| compound | symmetry | system | theory | remark | result |
|---|---|---|---|---|---|
| cubic In₂Au | Fm3̄m | r2SCAN-optimized geometry | r2SCAN + spin-orbit coupling + Boltzmann transport with a constant mean free path | not checked against measurements | transverse orbital magnetoresistance Δρ/ρ (averaged over three axes, with field times mean free path at 100 T nm) 0.98 %; transverse orbital magnetoresistance Δρ/ρ (averaged over three axes, with field times mean free path at 1000 T nm) 30 %; longitudinal orbital magnetoresistance Δρ/ρ (averaged over three axes, with field times mean free path at 100 T nm) 0.57 %; longitudinal orbital magnetoresistance Δρ/ρ (averaged over three axes, with field times mean free path at 1000 T nm) 17 % |
| Ni 2-mer on Si(111) with a complete CH₃ termination of one CH₃ on every top Si atom | - | lowest-energy structure found, unreacted with the surface | HSE06+D3(BJ)//r2SCAN+rVV10 | the same calculation in r2SCAN+rVV10 missed its lab check; may include a change of the surface itself; an atom lies within the surface | binding energy per atom against free atoms (positive if bound) 2.46 eV |